formula, case, method, remark, E_ads before reaction (negative = bound) [eV], reaction energy with both reactants and products at infinite separation [eV], "product-complex energy relative to the separated reactants (products adsorbed, not yet desorbed) [eV]", E_des (product) [eV]
"strained Si(001)-2x1:H (+3.0% in-plane, negative for compression)", "reaction SiH4(g) + H* → SiH3* + H2(g) (exchange with a surface group; the molecule's Si atom gives one of its own H atoms to the leaving group, and takes the surface's) at a surface Si atom, 2.51 nm² surface cell", ωB97M-V//r²SCAN+rVV10, not checked against measurements, -0.29, -0.09, -0.11, 0.02
hydroxylated α-cristobalite SiO2(101) with 4.9 single silanols per nm², "reaction O-SiMe2(NMe2)* + NH2 → O-SiMe(NMe2)(CH2)* + NH3 (hydrogen abstraction by a radical; following O-H* + SiMe2(NMe2)2 → O-SiMe2(NMe2)* + HNMe2; the grafted Si is bonded to one O of the surface), 1.63 nm² surface cell", RPBE//r²SCAN+rVV10, not checked against measurements, -0.03, -0.31, -0.29, -0.01